Formula  Symmetry  Theory  Remark  Formation energy referenced to the P6222 phases of TiO2 and GeO2 [meV atom⁻¹]
TiGe2O6  C222  rigid-ion Morse (force field)  doubtful: the cell and its end members may not have kept one structure  0.886